Crystal  Space group  Theory  Result
orthorhombic PbSr3O4  No. 38  r2SCAN+rVV10  crystallographic density D_x 6.455 g/cm3; nearest-neighbor distance averaged over all atoms 2.452 Å; a-axis length 5.121 Å; lattice parameter b 7.378 Å; c-axis lattice parameter 7.274 Å; average bond length from Pb to its 4 closest atoms 2.417 Å
tetragonal Cd2Sr2SiGe  No. 99  DFT-PBEsol  computed VBM–CBM gap 0.0 eV